{"compound": "orthorhombic SnGe4Te5", "space_group": "Immm, orthorhombic", "method": "r2SCAN+rVV10", "volume per atom [Å³/atom]": 27.3}
{"compound": "tetragonal Ti2TaBi", "space_group": "P4/mmm, tetragonal", "method": "DFT (r2SCAN)", "volume per atom [Å³/atom]": 18.8}
{"compound": "orthorhombic Rb2TlAgBr4", "space_group": "Cmcm, orthorhombic", "method": "r2SCAN+rVV10", "volume per atom [Å³/atom]": 35.7}
{"compound": "cubic Sc4MgRh", "space_group": "F-43m, cubic", "method": "DFT (r2SCAN)", "volume per atom [Å³/atom]": 22.2}